Computed values

Crystal & Space group & System & Theory & Broken-bond density [per nm²] & Elastic stiffness C′_33 (x′_3 along the plane normal) [GPa] \\
\hline
TiSi$_2$ (titanium disilicide) & No. 70 & brittle cleavage parallel to the (111) crystallographic plane, C54 phase, b < a < c, cleaved at the 0.93 Å interlayer spacing, both surfaces Si-terminated & r²SCAN & 48.8 & 308 \\